{"formula": "the reaction Ru(C6H6)(chd)* + O* → Ru(cyclo[CCHCHCHCHCH])(chd)* + OH* on Ru(0001)", "case": "chd: 1,3-cyclohexadiene", "xc": "rev-vdW-DF2", "remark": "this method puts whole depositions too far uphill", "ΔE_r (each adsorbed species calculated separately) [eV]": -1.75}
{"formula": "amorphous SiO2 with 4.1 OH per nm²", "case": "reaction C6H15OSi* + H* → C6H16OSi at a full inhibitor layer of butyl(dimethylamino)dimethylsilane (bound by SiMe2(nBu)(NMe2) + H* → SiC6H15* + C2H7N; 2.1 per nm²), 1.45 nm² cell", "xc": "r2SCAN+rVV10", "remark": "this method missed its lab check on layers' densities and losses; one patch of a glass that a learned potential made; the slab has a lower form", "ΔE_rxn (adsorbed products) [eV]": 2.03, "reaction energy to the separated products [eV]": 2.97, "energy cost of desorbing the volatile by-product [eV]": 0.94}
{"formula": "reaction MoCp(CO)2(NO)* → MoCp(CO)2* + NO* on Mo(321)", "xc": "RPBE//rev-vdW-DF2", "remark": "this method puts whole depositions too far uphill", "ΔE_r (each adsorbed species calculated separately) [eV]": -0.42}
{"formula": "Cl atom transfer from adsorbed SiBrCl2 to the Si-terminated C54-TiSi2(111) surface, leaving SiBrCl*", "xc": "RPBE//rev-vdW-DF2", "remark": "not checked against measurements", "ΔE_r (each adsorbed species calculated separately) [eV]": 0.09}
{"formula": "NH2N* → NH2* + N* on Ir(211)", "xc": "RPBE//rev-vdW-DF2", "remark": "not checked against measurements", "ΔE_r (each adsorbed species calculated separately) [eV]": -1.53}
{"formula": "reaction H2* + O* → OH* + H* on Mo/Si-terminated tetragonal MoSi2(110)", "xc": "RPBE//rev-vdW-DF2", "remark": "not checked against measurements", "ΔE_r (each adsorbed species calculated separately) [eV]": 0.48}
{"formula": "reaction Al(CH3CH(CH2)CH3)2(N(CH3)2)* → Al(CH3CH(CH2)CH3)2* + N(CH3)2* on Al-terminated γ-TiAl(110)", "xc": "RPBE//rev-vdW-DF2", "remark": "this method puts whole depositions too far uphill", "ΔE_r (each adsorbed species calculated separately) [eV]": -0.02}
{"formula": "the reaction SiCl(CH3)2* → SiClCH3* + CH3* on W(110)", "xc": "r2SCAN+rVV10//rev-vdW-DF2", "remark": "not checked against measurements", "ΔE_r (each adsorbed species calculated separately) [eV]": -0.26}
{"formula": "reaction Al(Me-amd)Cl* → Al(Me-amd)* + Cl* on Al-terminated RuAl(100)", "case": "Me-amd: N,N'-dimethylacetamidinate", "xc": "RPBE//rev-vdW-DF2", "remark": "this method puts whole depositions too far uphill", "ΔE_r (each adsorbed species calculated separately) [eV]": 0.25}